Compound, Space group, Method, Average DOS within approximately ±0.2 eV of the Fermi level [states/eV per atom]
CuAg₂SiSSe₃, Cm, r2SCAN+SOC, 0.656